First-principles data

Crystal; Symmetry; Theory; Remark; Result; expt.
BiRh2Ti2Sb; Pm, no. 6; HSE06; -; "computed minimum direct energy gap 1.35 eV; computed SOC-corrected band gap 1.28 eV; computed minimum direct band gap with spin-orbit coupling 1.28 eV"; -
BiLaSr2O6; P2_1/c, no. 14; HSE06; -; "computed minimum direct energy gap 3.87 eV; computed SOC-corrected band gap 3.49 eV; computed minimum direct band gap with spin-orbit coupling 3.91 eV"; -
Ca2TiReO6; P21/m; HSE06; -; computed minimum direct energy gap 2.42 eV; -
CaSr2SbO6; P2_1/c, no. 14; HSE06; -; computed minimum direct energy gap 0.49 eV; -
C2H6NI2; P-1; HSE06; -; "computed minimum direct energy gap 2.61 eV; computed SOC-corrected band gap 2.37 eV; computed minimum direct band gap with spin-orbit coupling 2.46 eV"; -
M'-type ytterbium tantalate; -; HSE06; -; computed minimum direct energy gap 4.61 eV; -
Fr5HCl4; Immm; HSE06; -; "computed minimum direct energy gap 4.17 eV; computed SOC-corrected band gap 3.62 eV; computed minimum direct band gap with spin-orbit coupling 4.15 eV"; -
CaBaN4; C2, no. 5; HSE06; -; computed minimum direct energy gap 0.83 eV; -
Sn2Ba3P4; P2_1/c, no. 14; HSE06; -; "computed minimum direct energy gap 1.55 eV; computed SOC-corrected band gap 1.45 eV; computed minimum direct band gap with spin-orbit coupling 1.55 eV"; -
AlF3 (aluminium fluoride); Cmmm, no. 65; HSE06; -; "computed minimum direct energy gap 10.36 eV; computed SOC-corrected band gap 10.05 eV"; AlF3 (R-3c): band gap 11.0 eV (approximate value)
C9H6Br2Cl2N4O2; P-1; HSE06; -; "computed minimum direct energy gap 1.80 eV; computed SOC-corrected band gap 1.67 eV"; -
TmP5O14; C2/c, no. 15; HSE06; 4f levels left out; computed minimum direct energy gap 7.56 eV; -